Relaxed structures from a DFT study of Zn on Hf's site near the interface of amorphous HfO2 on amorphous In3GaZn2O8

They can include metastable forms and reference structures, such as a clean host or a free molecule. Learned potentials proposed many of the starting structures, and made any amorphous part.

A periodic cell (Ga20Hf79In60O320Zn41, charge -2), relaxed in HSE06:
520
Lattice="11 11 0 -11 11 0 0 0 26.6804" pbc="T T T"
O 7.984 12.436 0.066
O 4.336 5.739 0.335
In 1.754 9.24 0.281
O 4.328 16.83 0.338
In 1.699 20.245 0.256
O -5.965 11.057 0.544
O 4.835 11.19 0.649
Ga 0.87 4.122 0.729
O -7.52 8.325 0.721
O 3.523 8.311 0.734
Ga 0.829 15.078 0.762
O -0.482 5.41 0.931
O -0.513 16.384 0.932
In -1.257 1.927 1.014
In -1.352 12.836 0.956
O 0.437 7.789 1.126
Zn -5.944 12.918 1.107
O 0.471 18.725 1.066
Zn 4.907 13.03 1.159
O -3.93 5.335 1.378
Zn -4.079 7.417 1.407
Zn 6.904 7.363 1.43
O 7.258 9.741 1.415
O -3.954 16.288 1.434
O -3.563 9.678 1.469
O -2.123 7.38 1.601
O -2.142 18.39 1.589
In 9.431 9.485 1.721
Zn 7.177 11.635 1.739
In -1.382 9.419 1.797
O 0.631 2.631 1.906
O 0.686 10.221 1.895
In -9.098 11.943 1.901
In 1.915 11.932 1.904
O 0.592 13.58 1.914
O 0.662 21.226 1.867
O 1.956 5.096 1.962
In -6.156 9.54 1.957
In 5.003 9.578 1.968
O 1.934 16.071 1.977
In 3.682 6.572 2.097
In 3.642 17.571 2.11
Zn -3.796 11.44 2.248
In -2.095 5.287 2.361
Ga 0.744 6.474 2.417
O 9.191 11.461 2.446
O -7.453 13.167 2.429
Zn 5.933 15.205 2.387
In -2.099 16.275 2.363
Ga 0.721 17.461 2.398
O -1.777 11.429 2.492
O 3.481 13.199 2.51
O -4.569 13.302 2.523
O 6.383 13.353 2.5
Zn -5.068 15.153 2.462
O -1.823 3.239 2.831
O -5.615 7.649 2.754
O 5.393 7.637 2.792
O -1.829 14.215 2.795
O -7.913 10.42 2.922
O 3.102 10.415 2.916
Zn 3.014 3.846 3.251
O 2.127 7.367 3.289
Zn 3.006 14.878 3.307
O 2.097 18.375 3.279
O 4.604 16.078 3.432
O 4.597 5.055 3.453
O -5.244 10.732 3.54
O 5.742 10.773 3.593
O -0.497 5.983 3.672
In 1.542 9.267 3.692
O -0.515 16.996 3.665
In 1.465 20.268 3.651
Zn -6.815 11.858 3.837
O -0.8 20.13 3.834
O -0.747 9.114 3.897
Zn 4.175 11.844 3.863
Zn 7.685 13.346 3.928
In -0.01 3.392 4.028
Zn -3.244 13.436 3.972
In -0.004 14.353 4.01
O -3.105 5.657 4.245
O -3.115 16.645 4.245
O 0.624 1.314 4.303
O 0.622 12.303 4.346
In -1.081 11.125 4.527
In 9.907 11.141 4.472
In -1.795 18.427 4.638
In -5.246 6.599 4.657
In 5.749 6.605 4.675
In -1.782 7.408 4.662
O 1.848 4.01 4.754
O 1.821 15.027 4.784
O -3.741 8.117 4.885
O 7.255 8.114 4.921
O -3.012 11.685 4.958
O 8.012 11.697 4.983
In -4.398 9.958 5.31
In 6.607 9.978 5.29
O -7.566 12.327 5.5
O 3.426 12.324 5.53
O -1.191 3.718 5.676
O 3.812 6.912 5.699
O -9.197 9.318 5.71
O -3.939 14.104 5.688
O 7.055 14.101 5.671
O -1.205 14.693 5.653
O 3.806 17.921 5.669
Ga -2.915 4.651 5.841
O 1.819 9.305 5.755
Ga -2.914 15.667 5.85
In 2.587 5.268 6.219
In -9.51 12.103 6.239
In 2.582 16.285 6.235
O -4.702 5.521 6.342
O -6.297 9.723 6.303
In 1.495 12.103 6.271
O 4.717 9.71 6.351
O -4.699 16.516 6.353
Ga -7.694 8.489 6.482
Ga 3.328 8.479 6.525
O -0.389 11.01 6.546
O 10.614 11.023 6.512
O -1.11 18.899 6.535
O -1.119 7.903 6.554
Ga -6.774 11.417 6.901
Ga 4.232 11.406 6.917
Zn -5.504 14.607 6.865
Zn 5.495 14.601 6.854
Zn 0.289 9.156 6.979
In -3.399 12.429 6.956
In 7.604 12.436 6.952
Zn 0.281 20.169 6.954
O -3.606 10.367 7.208
O 7.395 10.372 7.205
O -5.461 12.578 7.396
O 5.54 12.583 7.402
O 3.819 4.256 7.492
O -2.229 5.297 7.473
O 1.011 5.501 7.495
O 3.825 15.268 7.489
O -2.211 16.297 7.469
O 1.005 16.498 7.507
In -0.441 3.967 7.678
In -0.443 14.961 7.668
O 0.828 2.233 7.915
Ga -1.869 7.026 7.941
O -8.29 11.278 7.906
O 2.715 11.283 7.934
O 0.821 13.232 7.936
Ga -1.865 18.034 7.927
O -1.942 2.304 8.081
O -1.944 13.3 8.078
Zn -4.632 6.04 8.164
Zn -4.639 17.048 8.17
O 2.787 19.111 8.217
O 2.8 8.103 8.258
In -0.72 11.565 8.577
In 10.281 11.568 8.554
O -3.477 7.548 8.743
O 7.527 7.547 8.738
O -4.679 15.076 8.813
O 6.32 15.079 8.812
O 0.458 9.75 8.873
O 0.453 20.754 8.852
Zn 1.463 6.714 8.981
Zn 1.46 17.721 8.981
In -3.989 9.649 9.087
In 7.006 9.65 9.075
O -0.609 7.005 9.291
Zn -8.881 12.912 9.345
O -0.612 18.011 9.285
Zn -5.595 12.311 9.407
Zn 5.406 12.32 9.408
Zn 2.119 12.912 9.361
In 4.294 4.457 9.534
In -8.402 9.77 9.514
In 2.603 9.776 9.532
In 4.295 15.46 9.531
O -6.004 10.381 9.578
O 4.997 10.39 9.584
In -2.994 3.35 9.75
O -1.985 10.029 9.739
O 9.014 10.031 9.729
O -3.729 12.248 9.733
O 7.269 12.257 9.739
O -0.977 4.223 9.796
O -5.742 6.413 9.828
O 5.259 6.411 9.829
In -2.993 14.349 9.751
O -0.979 15.219 9.795
O -7.029 13.447 9.883
O 3.969 13.453 9.892
O 2.652 5.64 10.247
O 2.652 16.644 10.246
Ga -0.52 19.791 10.245
Ga -0.514 8.785 10.26
O -0.591 1.183 10.512
O -0.595 12.181 10.53
O 1.307 8.014 10.713
O -8.695 11.428 10.733
O 1.312 19.025 10.693
Ga -1.214 5.889 10.779
O 2.302 11.431 10.753
Ga -1.213 16.89 10.772
In -4.008 7.04 10.981
In 6.994 7.043 10.981
In 3.767 7.164 11.136
O 6.627 9.059 11.15
In 3.77 18.162 11.141
O 1.637 2.946 11.176
O -3.005 5.253 11.168
O -4.375 9.056 11.156
In 8.507 11.567 11.245
O 1.632 13.947 11.186
O -3.003 16.255 11.166
O -1.853 7.647 11.328
In -2.499 11.568 11.254
O -1.852 18.648 11.323
O -7.445 9.128 11.538
O 3.561 9.13 11.54
Ga -5.854 10.115 11.541
Ga 5.15 10.118 11.54
In -0.4 3.01 11.58
In -0.404 14.012 11.588
O -2.493 2.692 11.771
Zn -10.256 11.369 11.833
O -2.499 13.693 11.771
Zn 0.742 11.368 11.853
In -7.448 12.905 11.915
In 3.55 12.907 11.925
O 4.035 4.05 12.111
In 2.023 4.764 12.1
O -0.212 9.67 12.086
O 4.03 15.051 12.119
In 2.021 15.766 12.1
O -0.21 20.671 12.07
O -0.136 5.216 12.164
O -5.588 11.87 12.222
O 5.41 11.872 12.229
O -0.135 16.221 12.161
O -5.599 6.733 12.549
O 5.401 6.734 12.546
In 1.313 8.304 12.781
In 1.316 19.312 12.768
Zn -2.967 4.193 12.909
Zn -2.961 15.203 12.907
O -2.948 10.684 13.031
O 8.052 10.685 13.021
In -1.887 8.78 13.086
In -1.887 19.786 13.077
O -0.173 1.498 13.151
O 2.594 6.575 13.155
O -0.178 12.501 13.165
O 2.589 17.58 13.151
Ga 4.964 5.082 13.274
Ga 4.963 16.082 13.278
O -8.379 11.998 13.557
O 2.616 12.001 13.569
O -5.797 9.846 13.667
O 5.203 9.847 13.673
O -4.614 15.085 13.801
O 6.38 15.083 13.808
O -0.305 18.483 13.848
O 1.227 3.914 13.939
O -0.308 7.471 13.854
O 1.226 14.919 13.949
Zn -5.132 8.038 13.983
Zn 5.867 8.037 13.981
O -3.273 7.732 14.106
O 7.728 7.732 14.096
Hf -4.64 11.406 14.219
Hf 6.355 11.413 14.214
Zn -7.626 10.363 14.331
Zn 3.372 10.363 14.336
O -1.811 4.576 14.416
Hf -0.038 5.558 14.365
O -1.798 15.581 14.411
Hf -0.027 16.573 14.365
O -8.761 8.763 14.624
O 2.24 8.76 14.629
Hf 1.196 2.017 14.682
Zn -1.204 11.715 14.714
Zn 9.793 11.728 14.698
Hf 1.192 13.021 14.694
O 4.318 5.295 15.01
O 4.31 16.301 15.01
O -5.783 12.921 15.1
O 5.208 12.92 15.106
Hf 3.123 6.992 15.339
Hf 3.128 18.004 15.339
O -10.505 10.944 15.388
O 0.503 10.938 15.397
O -2.922 11.443 15.399
O 8.075 11.464 15.38
Zn -2.714 6.715 15.585
Zn -2.703 17.719 15.573
O -0.547 2.439 15.654
O -6.107 7.975 15.676
O 4.888 7.967 15.673
O -0.556 13.425 15.669
O 1.48 5.89 15.8
Hf -5.172 14.893 15.778
Hf 5.814 14.9 15.787
O 1.486 16.909 15.803
O -0.996 5.943 16.243
O -5.142 10.759 16.178
O 5.872 10.764 16.189
O -8.535 13.373 16.226
O 2.466 13.362 16.238
O -0.985 16.947 16.242
O -7.88 10.715 16.284
O 3.131 10.707 16.293
Hf -1.741 3.851 16.444
O -4.065 5.461 16.392
O -3.505 13.807 16.39
O 7.477 13.813 16.387
Hf -1.73 14.862 16.437
O -4.035 16.445 16.381
Hf -9.627 9.737 16.688
Hf 1.382 9.732 16.697
Hf -6.657 12.207 16.853
Hf 4.351 12.204 16.863
O -3.35 7.946 17.069
O 7.646 7.935 17.059
O 2.454 7.82 17.222
Hf -5.182 8.937 17.203
Hf 5.814 8.925 17.201
O 2.467 18.833 17.232
Hf -3.199 11.925 17.329
Hf 7.788 11.919 17.313
O -6.336 14.389 17.337
O 4.652 14.387 17.348
O -0.207 8.29 17.388
O -0.202 19.289 17.382
O 0.139 4.12 17.595
Hf 0.646 6.411 17.628
O 0.167 15.112 17.585
Hf 0.662 17.415 17.638
O -1.516 10.697 17.681
O 9.468 10.694 17.665
Hf 2.021 3.32 17.906
Hf 2.052 14.32 17.918
O -1.745 2.102 18.203
O -2.365 4.673 18.212
O -2.337 15.662 18.209
O -5.048 12.274 18.322
O 5.964 12.275 18.34
O -1.738 13.088 18.253
Hf -3.895 17.021 18.346
Hf -1.953 19.811 18.349
Hf -3.915 6.034 18.358
O -5.683 7.406 18.438
O 5.328 7.393 18.441
Hf -1.95 8.82 18.358
O -6.492 9.907 18.52
O 4.506 9.892 18.529
O -3.771 10.037 18.521
O 7.223 10.018 18.509
O -9.712 10.682 18.47
O 1.305 10.679 18.483
O 2.181 5.191 18.697
O -7.633 12.892 18.678
O 3.383 12.881 18.692
O 2.205 16.196 18.7
O 0.907 2.143 19.113
O 0.922 13.148 19.13
Hf -0.51 0.582 19.216
Hf -0.49 11.576 19.241
O -4.999 15.801 19.306
O 5.965 15.825 19.311
Hf -0.955 3.7 19.44
Hf -7.35 8.171 19.433
Hf -0.913 14.685 19.434
O -0.301 5.909 19.497
O -2.653 7.209 19.505
Hf 3.666 8.154 19.456
Hf -5.753 14 19.451
Hf 5.27 14.002 19.479
O -0.279 16.883 19.496
O -2.62 18.18 19.481
O 1.558 7.749 19.775
O 1.546 18.742 19.763
O -0.958 9.504 20.004
Hf -5.102 10.717 20.031
Hf 5.906 10.684 20.031
O -0.972 20.493 19.994
Hf -8.516 11.714 20.113
Hf 2.525 11.691 20.118
O -4.172 13.438 20.518
O 6.857 13.494 20.543
Hf 1.537 5.791 20.633
O 3.653 6.525 20.642
Hf 1.568 16.8 20.641
O -1.179 1.954 20.651
O -2.288 4.532 20.735
O -6.489 12.046 20.725
O 4.549 12.035 20.739
O -1.134 12.957 20.713
O -2.264 15.49 20.719
O 3.662 17.559 20.66
O 2.745 9.742 20.777
O -8.28 9.755 20.754
O -5.933 9.041 20.901
O 5.074 9.011 20.917
O 0.469 4.009 21.031
O -10.384 11.206 21.002
O 0.661 11.203 21.01
O 0.525 15.007 21.029
O -6.7 14.692 21.138
Hf -1.665 17.331 21.139
Hf -1.686 6.369 21.15
Hf 0.733 9.09 21.211
O 4.323 14.687 21.173
Hf 0.714 20.097 21.207
O 7.348 10.611 21.341
O -3.679 10.642 21.382
O -8.721 12.936 21.737
O 2.343 12.923 21.748
O 0.129 7.016 21.87
O 0.141 17.973 21.876
Hf -3.501 14.496 22.001
Hf 0.244 2.148 22.113
Hf -3.454 3.484 22.065
O -2.951 7.638 22.101
Hf 0.36 13.168 22.089
O -2.909 18.592 22.061
Hf 4.401 5.494 22.245
Hf 4.423 16.494 22.25
O -4.559 5.202 22.426
O -4.579 16.219 22.353
O 2.26 5.663 22.526
O 2.289 16.645 22.542
Hf -7.086 9.156 22.613
Hf 3.93 9.165 22.647
Hf 8.247 9.517 22.648
Hf -6.86 13.156 22.648
Hf -2.778 9.546 22.676
Hf 4.222 13.14 22.694
O 1.986 8.594 22.849
O -0.762 9.424 22.806
O 1.99 19.563 22.811
O -0.73 20.371 22.812
O -2.088 5.429 23.067
O -6.775 11.052 23.124
O -2.129 16.348 23.062
O -1.886 2.644 23.162
O 4.311 11.046 23.156
O -6.189 7.39 23.263
O 4.775 7.371 23.267
O 6.264 13.296 23.271
O -4.803 13.379 23.264
O -2.114 13.629 23.298
O 4.011 4.04 23.613
O 0.603 0.694 23.725
O 0.621 11.692 23.726
O 4.085 15.049 23.659
O 0.544 3.286 23.811
Hf -3.707 6.603 23.816
Hf 1.375 6.884 23.837
O 0.437 14.264 23.818
Hf -3.724 17.59 23.789
Hf 1.357 17.885 23.827
O 8.699 11 24.112
O 7.277 8.614 24.155
O -3.715 8.672 24.264
O -2.374 10.931 24.265
Hf -1.212 4.212 24.483
O -7.768 12.833 24.57
O 3.263 12.822 24.59
Hf -1.277 15.236 24.567
Hf -0.468 10.267 24.7
Hf -3.469 12.73 24.691
Hf -0.511 21.272 24.716
O -7.236 9.223 24.841
Hf 7.574 12.593 24.761
O 5.736 5.743 24.944
O -0.052 5.944 24.907
O 3.794 9.219 24.872
O -0.057 16.934 24.91
O -5.231 5.849 25.018
O -4.851 11.204 24.953
O 2.828 17.328 25.039
O 2.805 6.282 25.054
O 6.211 11.178 25.141
Hf 1.192 1.924 25.247
O -3.013 3.618 25.175
O 0.623 19.527 25.215
O 0.61 8.527 25.253
Hf -6.856 11.135 25.275
Hf 4.203 11.131 25.334
Hf 1.194 12.905 25.269
O -2.578 6.347 25.499
O -2.937 14.51 25.519
O -2.568 17.218 25.466
Hf 3.886 4.326 25.593
Hf -6.492 7.423 25.599
Hf 4.506 7.384 25.596
Hf 3.847 15.391 25.615
Zn 7.22 9.569 25.994
Hf -3.676 9.91 26.072
O -0.157 0.629 26.19
O -0.376 3.198 26.174
O -1.677 9.174 26.227
O -0.176 11.609 26.185
O -0.382 14.139 26.208
O -1.658 20.149 26.22
O 2.209 3.499 26.306
Zn -4.185 4.666 26.26
O 2.178 14.526 26.292
Zn -4.22 15.727 26.293
Hf -0.947 7.129 26.369
O -5.69 14.162 26.362
Hf -0.971 18.15 26.368
O 6.068 8.061 26.547
O -8.62 11.298 26.498
O 2.325 11.295 26.465
O 5.262 14.289 26.461
O -4.949 8.344 26.559
O -3.051 11.975 26.654
